Simulation summary

[transition-state theory on optB88-vdW//r²SCAN+rVV10] bare TiN(100), MoOF4 adsorbed on a full inhibitor layer of acetylacetone (enol) (bound by Hacac → C5H7O2* + ½ H2; 3.4 per nm²), 1.78 nm² cell, gas at 10 Pa (remark: not checked against measurements; each molecule is taken to wait as the bound ion; its electronic state is in doubt; the adsorbed precursor is ionized, so this holds only at about one per cell; with estimated vibrations): log10 of the equilibrium fractional coverage by the intact molecule at 400 °C, ignoring reactions = -0.5
[transition-state theory on optB88-vdW//r²SCAN+rVV10] amorphous Si3N4 with 4.3 NH2 and 4.3 NH per nm², tetrakis(dimethylamido)titanium adsorbed on a full inhibitor layer of acetylacetone (enol) (bound by Hacac + NH2* → C5H7O2* + NH3; 3.4 per nm²), less one molecule per cell,, 1.16 nm² cell, gas at 10 Pa (remark: not checked against measurements; one patch of a glass that a learned potential made; the slab has a lower form; with estimated vibrations): log10 of the equilibrium fractional coverage by the intact molecule at 250 °C, ignoring reactions = -9.4
[transition-state theory on optB88-vdW//r²SCAN+rVV10] clean tungsten (110) surface, AlCl3 adsorbed on a full inhibitor layer of butanethiol (bound by BuSH → C4H9* + S* + ½ H2; 2.7 per nm²), at a gas pressure of 10 Pa, in a 1.48 nm² simulation cell (remark: not checked against measurements; the inhibitors move aside, over an unknown barrier; with estimated vibrations): log10 of the equilibrium fractional coverage by the intact molecule at 250 °C, ignoring reactions = 0.0
[transition-state theory on r²SCAN+rVV10] clean ruthenium (0001) surface, (benzene)(1,3-cyclohexadiene)ruthenium adsorbed, at a gas pressure of 10 Pa, in a 1.01 nm² simulation cell (remark: crowded by its periodic images; the adsorbed molecule has a nearly broken bond): log10 of the equilibrium fractional coverage by the intact molecule at 250 °C, ignoring reactions = 0.0
[transition-state theory on ωB97M-V//r²SCAN+rVV10] amorphous HfO2 film surface with an areal OH density of 6.7/nm², (cyclopentadienyl)tris(dimethylamido)hafnium adsorbed on a full inhibitor layer of trimethoxy(propyl)silane (bound by Si(nPr)(OMe)3 + H* → SiC5H13O2* + CH4O; 2.5 per nm²), less one molecule per cell,, at a gas pressure of 10 Pa, in a 1.19 nm² simulation cell (remark: not checked against measurements; one patch of a glass that a learned potential made; with estimated vibrations): log10 of the equilibrium fractional coverage by the intact molecule at 250 °C, ignoring reactions = -4.7
[transition-state theory on r²SCAN+rVV10] bare (001) face of TiSi2 in the C54 structure (Strukturbericht notation), HfCl4 adsorbed on a full inhibitor layer of butanal (bound by butanal → C4H7O* + H*; 3.8 per nm²), less one molecule per cell,, at a gas pressure of 10 Pa, in a 1.57 nm² simulation cell (remark: not checked against measurements; the inhibitors move aside, over an unknown barrier; the slab has a lower form; with estimated vibrations): log10 of the equilibrium fractional coverage by the intact molecule at 250 °C, ignoring reactions = 0.0
[transition-state theory on r²SCAN+rVV10] bare Mo(110), MoOCl4 adsorbed on a full inhibitor layer of trimethoxy(propyl)silane (bound by Si(nPr)(OMe)3 → SiC5H13O2* + CH2O* + ½ H2; 2.0 per nm²), less one molecule per cell,, 1.54 nm² cell, gas at 10 Pa (remark: not checked against measurements; with estimated vibrations): log10 of the equilibrium fractional coverage by the intact molecule at 400 °C, ignoring reactions = 0.0
[transition-state theory on HSE06-D3(BJ)//r²SCAN+rVV10] amorphous Al2O3 with 7.2 OH per nm², tetrakis(tert-butoxo)hafnium adsorbed, 2.22 nm² cell, gas at 10 Pa (remark: not checked against measurements; includes a surface proton's move; one patch of a glass that a learned potential made; the slab has a lower form): log10 of the equilibrium fractional coverage by the intact molecule at 250 °C, ignoring reactions = -1.4
[transition-state theory on rev-vdW-DF2//r²SCAN+rVV10] methylated amorphous SiO2 (a model of SiOCH), with 2.8 Si-CH3 and 1.4 OH per nm², tricarbonyl(trimethylenemethane)ruthenium adsorbed on a full inhibitor layer of 1,3-dimethylimidazol-2-ylidene (bound by IMe + H* → C5H9N2*; 0.7 per nm²), 1.45 nm² cell, gas at 10 Pa (remark: not checked against measurements; one patch of a glass that a learned potential made; the slab may have a lower form; with estimated vibrations): log10 of the equilibrium fractional coverage by the intact molecule at 250 °C, ignoring reactions = -9.9
[transition-state theory on rev-vdW-DF2//r²SCAN+rVV10] bare Cu(111), tetrakis(dimethylamido)hafnium adsorbed on a full inhibitor layer of ethanethiol (bound by EtSH → C2H5S* + ½ H2; 6.1 per nm²), less one molecule per cell,, 1.48 nm² cell, gas at 10 Pa (remark: not checked against measurements; with estimated vibrations): log10 of the equilibrium fractional coverage by the intact molecule at 250 °C, ignoring reactions = -10.0
[transition-state theory on ωB97M-V//r²SCAN+rVV10] amorphous Ta2O5 film surface with an areal OH density of 4.7/nm², MoOF4 adsorbed, at a gas pressure of 10 Pa, in a 1.27 nm² simulation cell (remark: not checked against measurements; includes a surface proton's move; one patch of a glass that a learned potential made; the slab has a lower form): log10 of the equilibrium fractional coverage by the intact molecule at 250 °C, ignoring reactions = 0.0